Simulation summary

Compound  Symmetry  Case  Functional  Remark  Formation energy [eV]
BaPdGe  P2₁3  neutral point defect V_Pd, Pd-rich  r²SCAN  -  2.06
R-Nb₂O₅  C2/m  neutral point defect V_Nb, Nb-rich  r²SCAN  -  13.30
α-PbO  P4/nmm  neutral point defect V_Pb, Pb-rich  r2SCAN+rVV10  -  4.40
FeCo₆Al₅  Cmmm  neutral point defect V_Fe, Fe-rich  r²SCAN  ends as Co on Fe's site beside a vacancy of Co  1.92
ordered In₀.₅Ga₁.₅O₃  P1̄  neutral point defect V_O, site 2i at 0.3 0.68 0.6, O-rich  r²SCAN  -  4.40
ZrSe₅  Cmcm  neutral point defect V_Zr, Zr-rich  r2SCAN+rVV10  Another defect let the crystal relax to a form that is 6 meV per atom lower, so the crystal is unstable at 0 K, and these numbers are for the undistorted form  7.01
Ca₂CuO₃  Immm  neutral point defect V_Cu, Cu-rich  r²SCAN  -  1.76
YFe₂Ge₂  I4/mmm  neutral point defect V_Fe, Fe-rich  r²SCAN  -  0.99